Calculated properties

We ran r2SCAN on Pd₃Pt₄In (C2/m) and found that its interband ε_2 at 0.5 eV is 136, its interband ε_2 at 0.75 eV is 69, its interband ε_2 at 1 eV is 48, its interband ε_2 at 1.25 eV is 37, its interband ε_2 at 1.5 eV is 30 and its interband ε_2 at 2 eV is 20.